Computed values

* orthorhombic PtCuAl4 in No. 65: LAK density of states within about 0.2 eV of the Fermi level 0.307 states/eV per atom